When SnSiO4 (C2221) is calculated with DFT-PBEsol, the theoretical band-gap energy is 3.0 eV.
When magnesium aluminium oxide spinel (Fd-3m) (biaxially strained by -1% in the (001) plane) is calculated with HSE06@PBE, the theoretical band-gap energy is 7.1 eV.